| formula | space group | theory | result |
|---|---|---|---|
| Sr3Au4Si2 | C2/m | DFT-r2SCAN | Sr 4d projected DOS at the Fermi level (states/eV per Sr atom) 0.31; Au 5d projected DOS at the Fermi level (states/eV per Au atom) 0.12; Si 3p projected DOS at the Fermi level (states/eV per Si atom) 0.90 |
| Ca8As5P | I-4 | r2SCAN+rVV10 | Ca 3d projected DOS at the Fermi level (states/eV per Ca atom) 0.29; As 4s projected DOS at the Fermi level (states/eV per As atom) 0.005; As 4p projected DOS at the Fermi level (states/eV per As atom) 1.38; P 3p projected DOS at the Fermi level (states/eV per P atom) 0.98 |
| Ba2CoGe4Ni4 | C2/m, monoclinic | DFT-r2SCAN | Ba 5d projected DOS at the Fermi level (states/eV per Ba atom) 0.45; Co 3d projected DOS at the Fermi level (states/eV per Co atom) 0.73; Ni 3d projected DOS at the Fermi level (states/eV per Ni atom) 0.64; Ge 4s projected DOS at the Fermi level (states/eV per Ge atom) 0.037; Ge 4p projected DOS at the Fermi level (states/eV per Ge atom) 0.43 |
| LaRhSi2 | R-3m, rhombohedral | DFT-r2SCAN | La 5d projected DOS at the Fermi level (states/eV per La atom) 0.48; La 4f projected DOS at the Fermi level (states/eV per La atom) 0.081; Rh 4d projected DOS at the Fermi level (states/eV per Rh atom) 0.34; Si 3p projected DOS at the Fermi level (states/eV per Si atom) 0.28 |
| PaS6Tl5 | C2/m, monoclinic | r2SCAN+rVV10 | Tl 6s projected DOS at the Fermi level (states/eV per Tl atom) 0.50; Tl 6p projected DOS at the Fermi level (states/eV per Tl atom) 0.074; Pa 6d projected DOS at the Fermi level (states/eV per Pa atom) 0.75; Pa 5f projected DOS at the Fermi level (states/eV per Pa atom) 0.48; S 3p projected DOS at the Fermi level (states/eV per S atom) 0.43 |
| MnTiVW | F-43m, cubic | DFT-r2SCAN | Ti 3d projected DOS at the Fermi level (states/eV per Ti atom) 0.67; V 3d projected DOS at the Fermi level (states/eV per V atom) 0.71; W 5d projected DOS at the Fermi level (states/eV per W atom) 0.32; Mn 3d projected DOS at the Fermi level (states/eV per Mn atom) 0.55 |
| CoMn2Rh | Imm2, orthorhombic | DFT-r2SCAN | Mn 3d projected DOS at the Fermi level (states/eV per Mn atom) 0.27; Co 3d projected DOS at the Fermi level (states/eV per Co atom) 0.59; Rh 4d projected DOS at the Fermi level (states/eV per Rh atom) 0.65 |
| CrTe2Tl | P-3m1, trigonal | r2SCAN+rVV10 | Tl 6s projected DOS at the Fermi level (states/eV per Tl atom) 0.031; Tl 6p projected DOS at the Fermi level (states/eV per Tl atom) 0.10; Cr 3d projected DOS at the Fermi level (states/eV per Cr atom) 0.20; Te 5s projected DOS at the Fermi level (states/eV per Te atom) 0.015; Te 5p projected DOS at the Fermi level (states/eV per Te atom) 0.12 |
| thallium monotelluride | I4/mcm, tetragonal | r2SCAN+rVV10 | Tl 6s projected DOS at the Fermi level (states/eV per Tl atom) 0.095; Tl 6p projected DOS at the Fermi level (states/eV per Tl atom) 0.042; Te 5s projected DOS at the Fermi level (states/eV per Te atom) 0.014; Te 5p projected DOS at the Fermi level (states/eV per Te atom) 0.42 |
| Fe3TaV2 | P4/mmm, tetragonal | DFT-r2SCAN | Ta 5d projected DOS at the Fermi level (states/eV per Ta atom) 0.66; V 3d projected DOS at the Fermi level (states/eV per V atom) 0.60; Fe 3d projected DOS at the Fermi level (states/eV per Fe atom) 0.54 |
| B8Cr3V9 | P2/m, monoclinic | DFT-r2SCAN | V 3d projected DOS at the Fermi level (states/eV per V atom) 0.45; Cr 3d projected DOS at the Fermi level (states/eV per Cr atom) 0.62; B 2p projected DOS at the Fermi level (states/eV per B atom) 0.067 |
| CaIn2La | P4/mmm, tetragonal | DFT-r2SCAN | Ca 3d projected DOS at the Fermi level (states/eV per Ca atom) 0.33; La 5d projected DOS at the Fermi level (states/eV per La atom) 0.84; La 4f projected DOS at the Fermi level (states/eV per La atom) 0.11; In 5s projected DOS at the Fermi level (states/eV per In atom) 0.040; In 5p projected DOS at the Fermi level (states/eV per In atom) 0.42 |
| CoCu2La8 | C2/m, monoclinic | DFT-r2SCAN | La 5d projected DOS at the Fermi level (states/eV per La atom) 0.92; La 4f projected DOS at the Fermi level (states/eV per La atom) 0.11; Co 3d projected DOS at the Fermi level (states/eV per Co atom) 0.45; Cu 3d projected DOS at the Fermi level (states/eV per Cu atom) 0.086 |
| Ag3Ge5Sr6 | Cm, monoclinic | DFT-r2SCAN | Sr 4d projected DOS at the Fermi level (states/eV per Sr atom) 0.37; Ag 4d projected DOS at the Fermi level (states/eV per Ag atom) 0.056; Ge 4s projected DOS at the Fermi level (states/eV per Ge atom) 0.016; Ge 4p projected DOS at the Fermi level (states/eV per Ge atom) 0.43 |
| Ba2PPd4Sb3 | P-4m2, tetragonal | DFT-r2SCAN | Ba 5d projected DOS at the Fermi level (states/eV per Ba atom) 0.46; Pd 4d projected DOS at the Fermi level (states/eV per Pd atom) 0.37; Sb 5s projected DOS at the Fermi level (states/eV per Sb atom) 0.036; Sb 5p projected DOS at the Fermi level (states/eV per Sb atom) 0.67; P 3p projected DOS at the Fermi level (states/eV per P atom) 0.46 |
| CeRh2Sn | Amm2 | DFT-r2SCAN | Ce 5d projected DOS at the Fermi level (states/eV per Ce atom) 0.17; Ce 4f projected DOS at the Fermi level (states/eV per Ce atom) 0.81; Rh 4d projected DOS at the Fermi level (states/eV per Rh atom) 0.098; Sn 5s projected DOS at the Fermi level (states/eV per Sn atom) 0.037; Sn 5p projected DOS at the Fermi level (states/eV per Sn atom) 0.13 |
| ordered W0.1875Mo0.8125 | Amm2, orthorhombic | DFT-r2SCAN | W 5d projected DOS at the Fermi level (states/eV per W atom) 0.35; Mo 4d projected DOS at the Fermi level (states/eV per Mo atom) 0.44 |
| CuIr2MgSc4 | R-3m, rhombohedral | DFT-r2SCAN | Sc 3d projected DOS at the Fermi level (states/eV per Sc atom) 0.62; Ir 5d projected DOS at the Fermi level (states/eV per Ir atom) 0.35; Cu 3d projected DOS at the Fermi level (states/eV per Cu atom) 0.18 |
| Cs3Sc2Te6Th | C2/m, monoclinic | r2SCAN+rVV10 | Sc 3d projected DOS at the Fermi level (states/eV per Sc atom) 1.49; Th 6d projected DOS at the Fermi level (states/eV per Th atom) 1.23; Th 5f projected DOS at the Fermi level (states/eV per Th atom) 0.20; Te 5s projected DOS at the Fermi level (states/eV per Te atom) 0.004; Te 5p projected DOS at the Fermi level (states/eV per Te atom) 0.058 |
| Ca3In2Zn4 | C2/m, monoclinic | DFT-r2SCAN | Ca 3d projected DOS at the Fermi level (states/eV per Ca atom) 0.43; Zn 3d projected DOS at the Fermi level (states/eV per Zn atom) 0.007; In 5s projected DOS at the Fermi level (states/eV per In atom) 0.019; In 5p projected DOS at the Fermi level (states/eV per In atom) 0.57 |
| Co4InTi3 | R-3m, rhombohedral | DFT-r2SCAN | Ti 3d projected DOS at the Fermi level (states/eV per Ti atom) 0.41; Co 3d projected DOS at the Fermi level (states/eV per Co atom) 0.13; In 5s projected DOS at the Fermi level (states/eV per In atom) 0.015; In 5p projected DOS at the Fermi level (states/eV per In atom) 0.20 |
| C2Hf4SbTe | P-6m2, hexagonal | DFT-r2SCAN | Hf 5d projected DOS at the Fermi level (states/eV per Hf atom) 0.38; C 2p projected DOS at the Fermi level (states/eV per C atom) 0.063; Sb 5s projected DOS at the Fermi level (states/eV per Sb atom) 0.014; Sb 5p projected DOS at the Fermi level (states/eV per Sb atom) 0.61; Te 5s projected DOS at the Fermi level (states/eV per Te atom) 0.010; Te 5p projected DOS at the Fermi level (states/eV per Te atom) 0.059 |
| Co7Ga2Y3 | R-3m, rhombohedral | DFT-r2SCAN | Y 4d projected DOS at the Fermi level (states/eV per Y atom) 0.39; Co 3d projected DOS at the Fermi level (states/eV per Co atom) 0.70; Ga 4s projected DOS at the Fermi level (states/eV per Ga atom) 0.016; Ga 4p projected DOS at the Fermi level (states/eV per Ga atom) 0.19 |
| K2Pb4Ra | C2/c, monoclinic | DFT-r2SCAN | Ra 6d projected DOS at the Fermi level (states/eV per Ra atom) 0.12; Pb 6s projected DOS at the Fermi level (states/eV per Pb atom) 0.022; Pb 6p projected DOS at the Fermi level (states/eV per Pb atom) 0.20 |